| Compound | Space group | Functional | Result |
|---|---|---|---|
| ScAs3S6 | R-3, No. 148 | r2SCAN+rVV10 | density 3.15 g/cm³; energy above competing phases 114 meV/atom; cohesive energy 3.74 eV/atom |
| Ac3SnSe2 | C2/c | r2SCAN+rVV10 | density 7.73 g/cm³; energy above competing phases -8 meV/atom; cohesive energy 5.18 eV/atom; states at Fermi level 0.32 per eV per atom |
| Y5GeSi2 | I4/mcm, No. 140 | DFT-r2SCAN | density 4.86 g/cm³; energy above competing phases 59 meV/atom; cohesive energy 5.00 eV/atom; states at Fermi level 0.95 per eV per atom |
| Sc3InS6 (scandium indium sulfide) | R3, No. 146 | DFT-r2SCAN | density 3.42 g/cm³; energy above competing phases 45 meV/atom; cohesive energy 5.02 eV/atom |
| intermetallic Sc6Fe2Tl | Immm, No. 71 | DFT-r2SCAN | density 5.14 g/cm³; energy above competing phases 45 meV/atom; cohesive energy 4.09 eV/atom; states at Fermi level 0.70 per eV per atom |
| Mg3MoO6 (magnesium molybdenum oxide) | R3, No. 146 | DFT-r2SCAN | density 4.20 g/cm³; energy above competing phases 44 meV/atom; cohesive energy 5.42 eV/atom |
| intermetallic La3NiGa10 | Immm, No. 71 | r2SCAN+rVV10 | density 6.90 g/cm³; energy above competing phases -3 meV/atom; cohesive energy 4.09 eV/atom; states at Fermi level 0.29 per eV per atom |
| YC (yttrium monocarbide) | C2/m, No. 12 | rev-vdW-DF2 | density 4.70 g/cm³; energy above competing phases 89 meV/atom; states at Fermi level 0.66 per eV per atom |